Formula & Space group & Case & Theory & Ionization energy [eV] & lab value \\
\hline
ordered Sr$_{0.5}$Ca$_{0.5}$F$_{2}$ & R$\bar{3}$m & (11$\bar{2}$0)-oriented surface, 5.9 Å slab & DFT (PBEsol) & 6.37 & - \\
Sn$_{2}$K$_{2}$AsSb & P3m1 & (11$\bar{2}$0)-oriented surface, 8.7 Å slab & PBE0@PBE & 3.13 & - \\
rock-salt lead monotelluride & - & (110)-oriented surface, 13.6 Å slab & DFT (PBE) & 4.68 & PbTe (Fm-3m): ionisation energy 5 eV (photoemission threshold) \\
ordered Ge$_{0.5}$Si$_{0.5}$O$_{2}$ & P$\bar{4}$2$_{1}$m & (100)-oriented surface, 4.3 Å slab & HSE06@PBE & 10.02 & - \\